Simulation summary

## orthorhombic In4GaP4Sb (Imm2)
MACE-MPA-0 (machine-learned potential) results
K0: 60 GPa

## hexagonal Sc4InGaN2 (P-6m2)
MACE-MPA-0 (machine-learned potential) results
K0: 95 GPa

## tetragonal Ti2ZnGa (P4/mmm)
PET-OMat-S (machine-learned potential) results
K0: 112 GPa

## double perovskite Ba2ZnMoO6
DFT-PBEsol results
K0: 142 GPa

## FeRuPtAu5 (Pmm2)
DFT (r2SCAN) results
K0: 172 GPa

## cubic Ir7Sn (Fm-3m)
DFT (r2SCAN) results
K0: 330 GPa

## Ti2MoIr2CoAl2 (P-4m2)
MACE-MPA-0 (machine-learned potential) results
K0: 219 GPa

## trigonal AlSiO3 (P-31m)
SevenNet-l3i5+D3(BJ) (machine-learned potential) results
K0: 116 GPa